When interstitial Si in As2Se3 (C2/m) is calculated with DFT-HSE06, the r_min(Si–Se), charge state q = +4 is 2.26 angstrom, the r_min(Si–Se), charge state q = +2 is 2.21 angstrom and the r_min(Si–Se), charge state q = 0 is 2.25 angstrom.